crystal	space group	system	method	thermoelectric power at 900 K and a carrier density of 1e+18 cm⁻³ [μV/K]	thermoelectric power at 900 K and a carrier density of 1e+19 cm⁻³ [μV/K]	thermoelectric power at 900 K and a carrier density of 1e+20 cm⁻³ [μV/K]	thermoelectric power at 900 K and a carrier density of 1e+21 cm⁻³ [μV/K]
ordered Hg$_{0.5}$Cd$_{0.5}$Se	Cm	mobile holes (h⁺)	HSE06+SOC	-19	431	267	114